Formula	Space group	Theory	Bulk modulus [GPa]
ReMoB	Fmmm, No. 69	r2SCAN	354
Zr$_{11}$Ge$_5$O$_{32}$	P-4, No. 81	r2SCAN	217
zirconium monogermanide	Fm-3m, No. 225	r2SCAN	116
InLa$_3$O$_6$	Cmc2$_1$, No. 36	r²SCAN+rVV10	123